DFT (r2SCAN) predicts that CrVO4-type GaPO4 (space group Cmcm) has an elastic Debye temperature of 658.9 K.